DFT results

V_O defect in the TiN(001)–a-HfO₂–TiN(001) sandwich, distance to the outermost electrode plane 2.2 Å, interface 2, neighbours: 3 Hf, 1 Ti, sheet density 8.6×10¹³ cm⁻²; LAK (remark: one site in one model; the defect moves or rebonds away from this site); Bader charge transfer from defect to electrode, in electrons gained by the electrode: 1.12